Simulation summary

We ran r2SCAN meta-GGA on Pd$_2$Cs$_4$Te$_3$Se [Pm] and found that its ΔH$_f$ is -1.0 eV/atom.
We ran DFT (PBEsol) on the (11-20) surface of Cs2LiCrBr6 [P-3m1] (11.2 Å film) and found that its total magnetic moment per atom is 0.3 μ_B/atom.
When the AlGaTi(001) surface [I4$_1$/amd] (18.0 Å film) is calculated with DFT-LDA, the surface formation energy is 1.8 J/m².
When a substitutional Au impurity at the Zn site (Au$_\text{Zn}$) in Al$_2$ZnBa$_2$ [C2/m] (1 in 7) is calculated with BEEF-vdW (remark: doubtful: it includes the strain energy of another functional's geometry), the substitutional energy is -0.8 eV.
When the MnCoCaGe$_2$(100) surface [I$\bar{4}$m2] (7.9 Å film) is calculated with DFT-LDA, the total magnetic moment per atom is 0.5 μ_B/atom.
When a 2D form of Sn$_2$ZrS$_5$Se [Cm] (1 layer) is calculated with HSE06+D3, the computed E$_g$ is 1.4 eV.
When a 2D form of CoSb$_2$O$_3$Br$_2$ is calculated with rev-vdW-DF2 (remark: not the ground state), the valence band maximum below the vacuum level is 5.4 eV.
When the (010) surface of Fe4Co [Fmmm] (5.9 Å film) is calculated with DFT (PBEsol), the WF is 5.0 eV.
When PtCu3 [Pm-3m] is calculated with DFT (PBEsol), the electronic DOS in a window of about ±0.4 eV centered on the Fermi energy is 0.458 states/eV per atom.
When a neutral Ga vacancy (3-fold site) in La2Cu3Ga6 [P31m] (33-atom cell) is calculated with r2SCAN+SOC, the electronic DOS in a window of about ±0.4 eV centered on the Fermi energy is 0.486 states/eV per atom.
We ran PET-OMat-S (machine-learned potential) on RhCoSb$_4$ [Pc] and found that its S-wave velocity of the polycrystalline material is 2.554 km/s and its θ$_D$ from elastic constants is 304.4 K.
When the ZnCu$_2$Au(110) surface [Pmm2] (4.3 Å film) is calculated with r2SCAN meta-GGA, the surface formation energy is 1.1 J/m².
We ran HSE06+BSE on Mg$_4$CaSrO$_6$ [C2/m] and found that its real part of the complex refractive index at 589 nm with excitonic effects is 1.936.
When Hf substituting for Ti in TiCr2 [Fd-3m] (1 in 8) is calculated with SevenNet-l3i5 (machine-learned potential), the substitutional energy is 0.1 eV.
When a neutral Al-on-In antisite defect (Al$_\text{In}$) (site 3 of 3) in AlGa$_4$In$_3$As$_8$ [Amm2] (32-atom cell, from the pure elements) is calculated with r2SCAN meta-GGA, the E$_{form}$ is -0.4 eV.
We ran r2SCAN meta-GGA on Ni$_2$Ti$_3$Si$_3$ [Cmcm] and found that its electronic DOS in a window of about ±0.4 eV centered on the Fermi energy is 0.607 states/eV per atom.
When the TiScO(110) surface [P4/nmm] (6.6 Å film) is calculated with r2SCAN meta-GGA, the surface formation energy is 1.5 J/m².
When a neutral La vacancy (V$_\text{La}$) in AgLaCaSi$_3$ [Fmmm] (24-atom cell) is calculated with DFT (PBEsol), the electronic DOS in a window of about ±0.4 eV centered on the Fermi energy is 0.322 states/eV per atom.
We ran PET-OMAD-S+D3(BJ) (machine-learned potential) on Pb$_2$CsCl$_5$ [Immm] and found that its VRH shear modulus G is 10.91 GPa, its E$_{VRH}$ is 28.80 GPa, its ν (Hill average) is 0.320, its polycrystalline longitudinal elastic wave velocity v$_l$ is 2.809 km/s, its S-wave velocity of the polycrystalline material is 1.446 km/s and its θ$_D$ from elastic constants is 157.2 K.
We ran r2SCAN+rVV10 on a substitutional Al impurity at the Ga site (Al$_\text{Ga}$) in GaMoTa$_2$ [P4/mmm] (1 in 8) and found that its electronic DOS in a window of about ±0.4 eV centered on the Fermi energy is 0.528 states/eV per atom.
We ran rVV10 on a 2D form of CaI$_2$ [R$\bar{3}$m] (2 layers) and found that its E$_{vac}$ − E$_{CBM}$ is 3.1 eV.
We ran r2SCAN meta-GGA on P substituting for O (next to 2 Ru) in Ba2TiRuO6 [P4/mmm] (1 in 18) and found that its substitutional energy is 4.5 eV.
We ran HSE06 hybrid DFT on a substitutional Pd impurity at the In site (Pd$_\text{In}$) in alpha′-InAg$_3$ [Pm$\bar{3}$m] (1 in 8) and found that its electronic DOS in a window of about ±0.4 eV centered on the Fermi energy is 0.254 states/eV per atom.
When a substitutional Au impurity at the Pt site (Au$_\text{Pt}$) in Pt$_2$IrRuLa$_8$ [P2/m] (1 in 8) is calculated with HSE06 hybrid DFT, the electronic DOS in a window of about ±0.4 eV centered on the Fermi energy is 0.731 states/eV per atom.